DFT results

Within DFT-r2SCAN, rhombohedral sodium niobate (R3c) (element: Li) is found to have an average binding energy E_b of Li inserted into the lattice voids of 0.27 eV, a V_avg for Li intercalation of 0.27 V, a volume expansion upon Li insertion of 80.2 %, a number of Li atoms inserted per formula unit of 3 and an energy above the convex hull of competing phases when fully loaded with lithium of 233 meV per atom. spinel LiV2O4 (element: Li) was studied in r2SCAN+U, where its average binding energy E_b of Li inserted into the lattice voids equals 2.40 eV, its V_avg for Li intercalation equals 2.40 V, its volume expansion upon Li insertion equals 2.4 %, its energy above the convex hull of competing phases when fully loaded with lithium equals 6 meV per atom and its maximum lattice strain upon complete lithium intercalation equals 2.0 %.